{"formula": "gas-phase reaction Al(N(CH3)2)2(CH3O) → Al(N(CH3)2)(CH3O) + N(CH3)2", "xc": "RPBE//PBE0-D3(BJ)", "remark": "not checked against measurements", "reaction enthalpy at 298 K [kJ/mol]": 306.1}
{"formula": "L12 Rh₃Zr", "sg": "Pm3̄m", "case": "no grain boundaries, completely diffuse surface scattering, orientation average", "xc": "PBEsol + a Boltzmann size-effect model", "remark": "not checked against measurements; its bulk resistivity comes from a calculation that missed its lab check", "square-wire resistivity at 295 K (5 nm wide) [μΩ cm]": 26.0, "square-wire resistivity at 295 K (10 nm wide) [μΩ cm]": 18.6, "square-wire resistivity at 295 K (20 nm wide) [μΩ cm]": 14.8, "square-wire resistivity at 295 K (50 nm wide) [μΩ cm]": 12.6}
{"formula": "Sc + Cs system (two neutral atoms in free space)", "case": "lowest state found, E(AB) − E(A) − E(B)", "xc": "scalar-relativistic Hartree-Fock", "remark": "not checked against measurements", "interaction energy (0.25 Å apart) [eV]": 11606.2, "interaction energy (0.3 Å apart) [eV]": 7472.0, "interaction energy (0.35 Å apart) [eV]": 5054.4, "interaction energy (0.4 Å apart) [eV]": 3568.1, "interaction energy (0.45 Å apart) [eV]": 2608.7, "interaction energy (0.5 Å apart) [eV]": 1937.8}
{"formula": "gas-phase dissociation SnH(OMe)3 → Sn(OMe)3 + H", "xc": "B2GP-PLYP-D3(BJ)//ωB97X-D3(BJ)", "remark": "not checked against measurements", "bond dissociation energy at 0 K [eV]": 2.89}
{"formula": "the gas-phase ligand exchange TaF5 + AlCl3 → TaClF4 + AlCl2F", "xc": "ωB97M-V//ωB97X-D3(BJ)", "remark": "not checked against measurements", "reaction enthalpy at 298 K [kJ/mol]": 8.3, "Gibbs energy of reaction at 100 °C and 1 bar [kJ/mol]": 2.2, "Gibbs energy of reaction at 200 °C and 1 bar [kJ/mol]": 0.6, "Gibbs energy of reaction at 300 °C and 1 bar [kJ/mol]": -1.0, "Gibbs energy of reaction at 400 °C and 1 bar [kJ/mol]": -2.6}
{"formula": "porous organosilica glass (SiCOH) with Me/Si = 2/3 (simulation cell: Si₂₇C₁₈O₄₅H₅₄)", "case": "reaction Si-CH3 + H2O → Si-OH + CH4 of one molecule with one Si-CH3 bond, at a typical Si–C linkage of 1.84 Å, target Si bonded to 3 O and 1 C, leaving C to 3 H and 1 Si, with Si–C–X angles of 111°, 111° and 112°", "xc": "PBE0-D3(BJ) on r2SCAN+rVV10 geometries", "remark": "the same calculation in r2SCAN+rVV10 missed its lab check on reaction energies; the glass is a bond-switching model", "reaction energy (from the free gas and the empty glass, with the by-product removed to the gas, negative if favourable) [eV]": -1.08}
{"formula": "amorphous In-Ga-Zn oxide (In:Ga:Zn = 2:1:3)", "case": "O atom (bonded to 1 In, 1 Ga and 2 Zn; 2.88 Å from the defect) at an O vacancy (charge 0; the missing O was bonded to 2 In and 2 Zn; nearest metals Zn at 1.6 Å, In at 1.7 Å, In at 2.4 Å, Zn at 2.4 Å and Zn at 3.7 Å)", "xc": "HSE06 on r2SCAN geometries", "remark": "such values missed their lab check; a learned potential made the glass", "quadrupole coupling C_Q of ¹⁷O [MHz]": -3.50}
{"formula": "amorphous Al2O3 with 7.2 OH per nm²", "case": "reaction C3H9OSi* + H* → C3H10OSi at a full inhibitor layer of hexamethyldisilazane (bound by SiMe3(NHSiMe3) + H* → SiC3H9* + SiC3H11N; 2.7 per nm²), 1.11 nm² cell", "xc": "optB88-vdW//r2SCAN+rVV10", "remark": "r2SCAN+rVV10 missed its lab check on layers' densities and losses; one patch of a glass that a learned potential made; the slab has a lower form", "activation barrier [eV]": 0.40, "reaction energy (to the adsorbed products) [eV]": 0.22, "reaction energy (to the separated products) [eV]": 1.41, "desorption energy of the gaseous product [eV]": 1.19}
{"formula": "NTi", "sg": "Fm3̄m", "case": "free-standing (100) nanofilm (thickness 0.64 nm), slab of 3 atomic layers, ordered H adlayer (5.6 atoms/nm²) on the top surface, 300 K, transport along [011]", "xc": "RPBE on rescaled r2SCAN geometries", "remark": "not checked against measurements", "ballistic conductance per width (Fermi level shifted by -0.2 eV) [G₀/nm]": 7.40, "ballistic conductance per width (Fermi level shifted by -0.1 eV) [G₀/nm]": 7.29, "ballistic conductance per width (Fermi level shifted by +0.1 eV) [G₀/nm]": 7.88, "ballistic conductance per width (Fermi level shifted by +0.2 eV) [G₀/nm]": 9.26}
{"formula": "HfO₂:Gd (Pca2₁, 12.5% cation-site substitution, 3.12% of O sites vacant for charge balance)", "case": "coherently strained (111) film, +2% biaxial, disorder represented by one Hf₂₈Gd₄O₆₂ quasirandom cell, single ferroelectric domain, 1-axis long, 3-axis parallel to the fluorite-referenced polarization", "xc": "DFT-LDA", "remark": "not checked against measurements; the polar phase is strongly distorted", "elastic constant C11 [GPa]": 307, "elastic constant C22 [GPa]": 379, "elastic constant C33 [GPa]": 382, "elastic constant C23 [GPa]": 130, "elastic constant C13 [GPa]": 103, "elastic constant C12 [GPa]": 129}
{"formula": "one Sb atom on free-standing monolayer 1H-MoSe2 with one Se vacancy in the upper face", "case": "at the transition state for passing through", "xc": "r2SCAN+rVV10", "deformation energy of the sheet [eV]": 6.00}
{"formula": "gas-phase dissociation MgCl(OiPr) → Mg(OiPr) + Cl", "xc": "CCSD(T)//ωB97X-D3(BJ)", "remark": "not checked against measurements", "bond dissociation energy at 0 K [eV]": 4.79}
{"formula": "Mo(HN(CH3)2)N adsorbed on Mo/N-terminated β-Mo2N(001)", "xc": "rev-vdW-DF2", "remark": "the program warned about an electronic state", "shortest bond from adsorbate Mo to surface Mo [Å]": 2.43, "shortest bond from adsorbate Mo to surface N [Å]": 2.63, "shortest bond from adsorbate N to surface Mo [Å]": 2.11, "longest Mo-N bond length within the adsorbate [Å]": 2.23, "longest C-N bond length within the adsorbate [Å]": 1.49}
{"formula": "TS1 for Sn-O cleavage of Sn(OH)₃-OSn(OH)₃ (SnO₂ cluster model) by HF + H₃O⁺ in aqueous solution", "case": "3 further explicit waters, etchant at 1 mol/L, its parts already together, a path on which the metal first binds the new group; at this point: Sn-F forms", "xc": "B3LYP-D4/C-PCM", "Sn-O distance (bond to the leaving group) [Å]": 2.070, "magnitude of the imaginary frequency [cm-1]": 100, "Sn-F distance (forming bond) [Å]": 3.031, "angle between the forming bond and the bond to the leaving group [degrees]": 77}
{"formula": "Ti + I system (two neutral atoms in free space)", "case": "lowest state found, E(AB) − E(A) − E(B)", "xc": "scalar-relativistic PBE0", "remark": "not checked against measurements", "interaction energy (1.2 Å apart) [eV]": 80.28, "interaction energy (1.3 Å apart) [eV]": 54.73, "interaction energy (1.4 Å apart) [eV]": 36.85, "interaction energy (1.5 Å apart) [eV]": 24.63, "interaction energy (1.6 Å apart) [eV]": 15.77, "interaction energy (1.8 Å apart) [eV]": 5.281}
{"formula": "substitutional I at the Ti site 1.3 Å below the Al-terminated γ-TiAl(110) surface", "case": "4-atom cell indexing, off-site relaxation of I", "xc": "BEEF-vdW on rescaled rev-vdW-DF2 geometries", "remark": "the same calculation in rev-vdW-DF2 missed its lab check on pure metals; metastable, as the impurity lies lower away from the site", "substitution energy (I taken from gaseous HI minus ½ H2, Ti returned to solid Ti) [eV]": 0.87, "segregation energy (from the like site 4.2 Å deep, negative if this site is favored) [eV]": -2.24}
{"formula": "ferroelectric LiNbO3", "sg": "R3c", "case": "interstitial Ru", "xc": "DD-RSH-CAM", "remark": "a lower state may be missing; less sure for a partly filled d or f shell; an unsure finite-size correction; the carriers may be the host's own; a charge may not be stable; this method missed its lab check", "transition level above valence band (+6/+5) [eV]": 0.97, "transition level below conduction band (+6/+5) [eV]": 5.32}
{"formula": "pristine NiSi(010) in the Pnma setting with b as the smallest lattice parameter", "case": "Si atom (in SiH2; bonded to 2 H, and to 2 Ni of the surface; one of 2 alike) of reacted Si2H6 (split into H4Si2 (on Ni) and 2 × H (on Si)), coverage = 0.89/nm2", "xc": "RPBE ΔSCF on r2SCAN+rVV10 geometries", "remark": "not checked against measurements; the thin slab distorts; the surface is metastable, as it has a lower form; other products may be lower", "core-level Si 2p3/2 binding-energy shift (relative to Si bonded to 3 H and Si in gaseous Si2H6, after adding the adsorbate-free surface's work function) [eV]": -2.80}
{"formula": "gas-phase dissociation SeH(OtBu)⁺ → SeH⁺ + OtBu", "xc": "ωB97M-V//ωB97X-D3(BJ)", "remark": "not checked against measurements; the ion is at best metastable", "dissociation energy at 0 K [eV]": 3.68}
{"formula": "Si(100)-(2×1), with one OH and one H on each dimer, and every OH on the same side of the row versus amorphous SiO2 with 4.1 OH per nm²", "case": "initial uptake of Mo(CO)6 with no inhibitor, precursor gas at 10 Pa", "xc": "transition-state theory on HSE06-D3(BJ)//r2SCAN+rVV10 (no better than guessing on published processes)", "remark": "r2SCAN+rVV10 missed its lab check on sticking probabilities; first steps on ideal surfaces, not a film's selectivity; one patch of a glass that a learned potential made; the slab has a lower form; this approach missed its lab check on selectivity", "log10 of the uptake rate on hydroxylated Si over that on SiO2 (150 °C)": -6.1, "log10 of the uptake rate on hydroxylated Si over that on SiO2 (250 °C)": -4.9, "log10 of the uptake rate on hydroxylated Si over that on SiO2 (350 °C)": -4.1}
{"formula": "amorphous In-Ga-Zn oxide (In:Ga:Zn = 5:1:6)", "case": "In atom (bonded to 6 O at 2.09 to 2.32 Å), defect-free, quenched sample 4", "xc": "LAK on r2SCAN geometries", "remark": "such values missed their lab check, which had only other elements; a learned potential made the glass; the sign means little, as η is near 1", "quadrupole coupling C_Q of ¹¹⁵In [MHz]": -90}
{"formula": "non-crystalline InGaZnO₄ formed by cooling at 3 kelvin per picosecond", "case": "In atom (bonded to 4 O; 3.42 Å from the defect) at interstitial H (charge -1; as H on metal; nearest metals Ga at 1.6 Å, Zn at 2.0 Å, Ga at 2.7 Å, Ga at 2.8 Å and Zn at 3.0 Å)", "xc": "LAK on r2SCAN geometries", "remark": "such values missed their lab check, which had only other elements; a learned potential made the glass; usually not the lowest form at this charge", "quadrupole coupling C_Q of ¹¹⁵In [MHz]": -258}
{"formula": "bare Mo(110)", "case": "C atom (bonded to 2 H, C and I) of intact adsorbed EtI, coverage 0.89 per nm²", "xc": "r2SCAN ΔSCF on r2SCAN+rVV10 geometries", "remark": "its lab check passed, but had no case like this; at best metastable, as a reacted form is lower", "core-level C 1s binding energy (from the Fermi level, calibrated to one measured line) [eV]": 283.75}
{"formula": "amorphous SiO₂ sandwiched between Ru(0001) electrodes with 1.1 additional O atoms/nm²", "case": "Si atom (bonded to 3 O at 1.62 to 1.67 Å and 1 Si at 2.49 Å; 1.3 Å from the defect's centre; 2.9 Å into the amorphous SiO2 from the electrode's outer plane) at an O vacancy (3.8 Å into the amorphous SiO2 from the electrode's outer plane) in a stack", "xc": "PBEsol ΔSCF on r2SCAN geometries", "remark": "atoms' shifts narrowly missed their lab check; one small model of the interface; the shift's zero is unsure by a few tenths of an eV; the frozen core made Si's shifts 12% too large in test molecules", "core-level Si 2p binding-energy shift (relative to the mean line 3 to 5.5 Å from the metal in the amorphous SiO2 without the defect) [eV]": -1.88, "initial-state part of the Si 2p shift (relative to the mean line 3 to 5.5 Å from the metal in the amorphous SiO2 without the defect) [eV]": -0.62, "final-state (screening) part of the Si 2p shift (relative to the mean line 3 to 5.5 Å from the metal in the amorphous SiO2 without the defect) [eV]": -1.26}
{"formula": "aqueous conversion of [Ni(C4H13N3)(H2O)3]²⁺ (octahedral, triplet, ligand bound by 3 amine N) to [Ni(C4H13N3)(H2O)2]²⁺ (square pyramidal, triplet, ligand bound by 3 amine N)", "case": "balanced by liquid water; ligand, in any protonation state: diethylenetriamine", "xc": "r2SCAN-D4/SMD//B3LYP-D4 with no outer waters", "remark": "not checked against measurements", "standard Gibbs energy change at 25 °C [kJ/mol]": 17.0}
{"formula": "InP", "case": "H_{P}, charge state +2, H relaxed off-center", "xc": "r2SCAN meta-GGA", "displacement of H from the lattice site [Å]": 0.92}
{"formula": "pristine RuAl (110) facet", "case": "F atom (bonded to C; one of 3 alike) of intact adsorbed CF3COOH, coverage = 1.00/nm2", "xc": "PBEsol ΔSCF on r2SCAN+rVV10 geometries", "remark": "its lab check passed, but had no case like this", "core-level F 1s binding energy (from the Fermi level, calibrated to one measured line) [eV]": 687.73}
{"formula": "reaction Ru(OH)* + H* → Ru* + H₂O* on Ru(0001)", "xc": "harmonic transition-state theory on RPBE//rev-vdW-DF2", "remark": "the saddle is only one stage's, and another may be higher; DFT didn't follow the whole path", "log10 of the forward rate constant in s⁻¹ (200 °C, per site at unit coverages)": -4.4, "log10 of the forward rate constant in s⁻¹ (300 °C, per site at unit coverages)": -1.3, "log10 of the forward rate constant in s⁻¹ (400 °C, per site at unit coverages)": 0.9, "log10 of the backward rate constant in s⁻¹ (300 °C, per site at unit coverages)": 7.9}
{"formula": "Al(N(CH₃)₂)3F* → Al(N(CH₃)₂)2F* + N(CH₃)₂* on the Al-terminated Al₃Ta(110) surface", "xc": "rev-vdW-DF2", "remark": "the barrier may be too low, as DFT didn't follow the whole path", "Al-N distance in the transition state (breaking bond) [Å]": 2.85, "magnitude of the transition state's imaginary frequency (rigid slab) [cm-1]": 55, "net Bader charge on the adsorbate in the transition state [e]": -1.61, "zero-point correction to the forward barrier [eV]": -0.07}
{"formula": "atomic Cl adsorbed on fluorinated wurtzite ZnO(0001), with 5.6 bridging F per nm²", "case": "adsorbate loading of 0.92 per nm²", "xc": "r2SCAN+rVV10", "remark": "a self-trapped state could be lower; the gap nearly closes, so it's sensitive to the cell and method; the slab has an unscreened polarization field; a bond of the surface opens", "nonlocal dispersion term of the adsorption energy [eV]": -0.16, "zero-point energy change on adsorption [eV]": 0.03, "highest harmonic wavenumber of the adsorbate [cm-1]": 272}
{"formula": "hexagonal 2H-WSe₂ (P63/mmc) with W sites 3.12% occupied by V (5.0×10²⁰ dopants/cm³)", "case": "neutral dopants periodically arranged in the layered bulk, cell fixed to the undoped r2SCAN+rVV10 one, spin-orbit interaction omitted", "xc": "LAK on r2SCAN+rVV10 geometries", "remark": "the same calculation in HSE06 missed its lab check; the sampled k-points may miss some valleys", "optical effective mass (undoped host with as many holes in jellium) [m_e]": 0.838, "unscreened plasma energy (undoped host with as many holes in jellium) [eV]": 0.910}
{"formula": "gas-phase reaction HfCl4 + cyclo[OSiH2OSiH2] → Hf(OSiH2OSiH2Cl)Cl3", "case": "second reactant: a molecular model of a siloxane ring of two Si; surface modeled: silica", "xc": "ωB97X-D3(BJ)", "remark": "the new group bends back onto the metal, which a surface may not allow", "Hf-Cl distance (broken bond, in the product) [Å]": 2.95, "Hf-Cl Mayer bond order (broken bond, in the product)": 0.22, "Hf-O distance (new bond in the product) [Å]": 1.92, "Hf-O Mayer bond order (new bond in the product)": 1.04, "Si-Cl distance (new bond in the product) [Å]": 2.09, "Si-Cl Mayer bond order (new bond in the product)": 0.99}